Calculated properties

Nb2WTiO8 (space group No. 65), (1 0 0)-oriented surface, 10.2 Å film by r2SCAN+D3(BJ)-ATM -> WF 3.97 eV
VMo6 (space group R-3m), (0001) surface, 18.8 Å film by SCAN+rVV10 -> WF 4.11 eV
TaRb$_{2}$F$_{2}$Br$_{4}$ (110) surface (space group C2/m), film thickness 5.9 Å by r2SCAN meta-GGA -> WF 3.63 eV
Sr2SnSb2 (space group P4/mbm), (100) surface, 4.1 Å film by DFT (PBEsol) -> WF 3.68 eV